Simulation summary

Calculations on a 6-atom Mg cluster on bare GaAs(110) (lowest form found, unreacted with the surface) with rev-vdW-DF2 (remark: the same calculation in r2SCAN+rVV10 missed its lab check; a larger cell may hold a lower, longer shape; the flat form isn't level) yield an energy to split into adsorbed clusters of 4 and 2 atoms of 0.74 eV.